Calculated properties

crystal  case  theory  remark  E_form,min + E_mig (long-range), charge +2 [eV]
an O vacancy in amorphous InGaZnO4 (cooled at 270 K/ps)  mean over samples, Fermi level at the conduction band minimum, against ½O2  HSE06 (relaxed in HSE06)  a learned potential made the glass; not checked against measurements  3.65